Compound	System	Theory	Remark	Result
amorphous Si3N4 with 4.3 NH2 and 4.3 NH per nm², carrying the product of N-H* + MoO2Br2 → N-MoO2Br* + HBr	reaction MoO2Br* + H2 → MoHOBr(OH)*, 1.16 nm² cell	r2SCAN+rVV10	not checked against measurements; a lower path may exist; its edge-sharing tetrahedra may be unusually reactive; one patch of a glass that a learned potential made; the precursor's own reaction is doubtful; the slab has a lower form	reaction barrier from the adsorbed state 1.93 eV; TS energy relative to separated reactants 1.84 eV
methylated amorphous SiO2 (a model of SiOCH), with 2.8 Si-CH3 and 1.4 OH per nm²	reaction O-H* + Si2Cl6 → O-SiCl3* + SiHCl3, 1.45 nm² cell	optB88-vdW//r2SCAN+rVV10	r2SCAN+rVV10 missed its lab check on barriers; one patch of a glass that a learned potential made; the slab may have a lower form	reaction barrier from the adsorbed state 1.54 eV; TS energy relative to separated reactants 0.80 eV
clean (110) facet of W	reaction C5H13O2Si* → C3H7* + C2H6O2Si* at a full inhibitor layer of trimethoxy(propyl)silane (bound by Si(nPr)(OMe)3 → SiC5H13O2* + CH2O* + ½ H2; 2.0 per nm²), 1.48 nm² cell	optB88-vdW//r2SCAN+rVV10	r2SCAN+rVV10 missed its lab check on layers' densities and losses; an unconfirmed saddle	energy barrier to reaction 1.33 eV
amorphous HfO2 with 6.7 OH per 100 Å² of surface	reaction O-H* + HfCpCl3 → O-Hf(C5H5)Cl2* + HCl (HfCpCl3 = trichloro(cyclopentadienyl)hafnium), 1.19 nm² cell	optB88-vdW//r2SCAN+rVV10	r2SCAN+rVV10 missed its lab check on barriers; from a constrained structure, not a true saddle; one patch of a glass that a learned potential made	reaction barrier from the adsorbed state 1.01 eV; TS energy relative to separated reactants -1.19 eV